First-principles data

compound & space group & system & functional & result \\
\hline
Zr2CuAsP & P3m1 & 2 + 2 superlattice & PET-MAD-S 1.6 (machine-learned potential) & modulus of rigidity (Hill average) 64.04 GPa; VRH-averaged elastic modulus E 166.1 GPa; largest normal-mode wavenumber at the simulation cell's Brillouin-zone center 370.6 cm-1; Poisson's ratio from the Hill-averaged bulk and shear moduli 0.296; longitudinal sound velocity v$_{l}$ (polycrystalline) 5.722 km s⁻¹; transverse wave speed c$_{T}$ in a polycrystalline solid 3.078 km s⁻¹ \\
LaYIr$_{2}$AlGa$_{2}$ & Cm, #8 & 1 + 1 superlattice & MACE-MPA-0 (machine-learned potential) & modulus of rigidity (Hill average) 40.34 GPa; VRH-averaged elastic modulus E 106.1 GPa; largest normal-mode wavenumber at the simulation cell's Brillouin-zone center 289.5 cm-1; Poisson's ratio from the Hill-averaged bulk and shear moduli 0.315; longitudinal sound velocity v$_{l}$ (polycrystalline) 4.022 km s⁻¹; transverse wave speed c$_{T}$ in a polycrystalline solid 2.090 km s⁻¹ \\
MnCo3 & P4/mmm & - & MEAM (force field) & modulus of rigidity (Hill average) 45.66 GPa; VRH-averaged elastic modulus E 126.7 GPa; elastic modulus C$_{11}$ 198.0 GPa; elastic modulus C$_{12}$ 186.6 GPa; elastic modulus C$_{13}$ 177.3 GPa; elastic modulus C$_{33}$ 208.2 GPa \\
Li2MnCl4 & Cmmm & - & r2SCAN & modulus of rigidity (Hill average) 16.08 GPa; VRH-averaged elastic modulus E 40.11 GPa; largest normal-mode wavenumber at the simulation cell's Brillouin-zone center 348.5 cm-1; largest atomic spin magnetic moment 4.558 Bohr magnetons; m$_{L}$ (most magnetic element) 0.000 Bohr magnetons; Poisson's ratio from the Hill-averaged bulk and shear moduli 0.247 \\
CsRbAgCuTe2 & P3m1 & 1 + 1 superlattice & PET-MAD-S 1.6 (machine-learned potential) & modulus of rigidity (Hill average) 16.23 GPa; VRH-averaged elastic modulus E 40.60 GPa; largest normal-mode wavenumber at the simulation cell's Brillouin-zone center 165.4 cm-1; Poisson's ratio from the Hill-averaged bulk and shear moduli 0.251; longitudinal sound velocity v$_{l}$ (polycrystalline) 3.066 km s⁻¹; transverse wave speed c$_{T}$ in a polycrystalline solid 1.768 km s⁻¹ \\
NaAgCd$_{2}$In$_{2}$S$_{6}$ & Pc, #7 & 2 + 2 superlattice & PET-OMat-S (machine-learned potential) & modulus of rigidity (Hill average) 14.49 GPa; VRH-averaged elastic modulus E 39.20 GPa; Poisson's ratio from the Hill-averaged bulk and shear moduli 0.353; longitudinal sound velocity v$_{l}$ (polycrystalline) 3.950 km s⁻¹; transverse wave speed c$_{T}$ in a polycrystalline solid 1.882 km s⁻¹; θ$_{D}$ from elastic constants 211.9 K \\
AlGaN$_{2}$ & P3m1, #156 & 1 + 1 superlattice & HSE06 & modulus of rigidity (Hill average) 123.2 GPa; VRH-averaged elastic modulus E 294.1 GPa; Poisson's ratio from the Hill-averaged bulk and shear moduli 0.193; theoretical Vickers hardness (H$_{v}$, empirical model) 18.61 GPa; longitudinal sound velocity v$_{l}$ (polycrystalline) 8.234 km s⁻¹; transverse wave speed c$_{T}$ in a polycrystalline solid 5.077 km s⁻¹ \\
Cu$_{2}$CdGeSe$_{2}$S$_{2}$ & Fmm2, #42 & 1 + 1 superlattice & PET-OMAD-S (machine-learned potential) & modulus of rigidity (Hill average) 24.03 GPa; VRH-averaged elastic modulus E 64.63 GPa; largest normal-mode wavenumber at the simulation cell's Brillouin-zone center 332.9 cm-1; Poisson's ratio from the Hill-averaged bulk and shear moduli 0.344; longitudinal sound velocity v$_{l}$ (polycrystalline) 4.370 km s⁻¹; transverse wave speed c$_{T}$ in a polycrystalline solid 2.128 km s⁻¹ \\